Simulation summary

* monoclinic dithallium tritelluride (Tl<sub>2</sub>Te<sub>3</sub>) (C2/m, #12), antimony on the tellurium site (SbTe) (4-fold site), 1 in 18: r2SCAN (remark: doubtful) substitution energy 0.02 eV
* rhombohedral Pd<sub>3</sub>Se<sub>2</sub> (R3, #146), bromine on the selenium site (BrSe), 1 in 14: MACE-MPA-0 (machine-learned potential) substitution energy 0.66 eV
* ringwoodite (magnesium orthosilicate), iridium on the silicon site (IrSi), 1 in 4: r2SCAN substitution energy 9.91 eV
* rhombohedral Nb<sub>2</sub>Cr<sub>3</sub>Fe (R-3m, #166), tungsten on the niobium site (WNb), 1 in 8: SOGGA (remark: doubtful: it includes the strain energy of another functional's geometry) substitution energy 0.27 eV